rSCAN gives the (11-20) surface plane of FeNiAs4 in R-3m, #166 (8.2 Å thick layer) (remark: doubtful) a density of states within about 0.2 eV of the Fermi energy of 0.529 states/eV per atom.